Calculated properties

Q: What does r²SCAN+rVV10 give for Pm-3n V3Sn(100) on P2/c ScNbO4(010)?
A: The shortest distance across is 1.88 Å and the interface dipole is 0.00684 eV.